Calculated properties

bare Ge(111), with adatoms and rest atoms (2×2), surface Ge atom (bonded to 3 Ge; 0.7 Å below the surface's top heavy atom; one of 3 alike) by r2SCAN ΔSCF on r2SCAN+rVV10 geometries (remark: the real surface's full reconstruction is left out; a 3p hole stands in for the 3d one) → Ge 3d5/2 core-electron binding energy (CEBE) relative to vacuum after calibration to a single measured line 33.04 eV, Ge 3d5/2 binding energy shift relative to the substrate peak -0.78 eV, Ge 3d5/2 initial-state shift vs. the substrate line -0.87 eV, final-state component of the Ge 3d5/2 CLS (referenced to the substrate line) 0.09 eV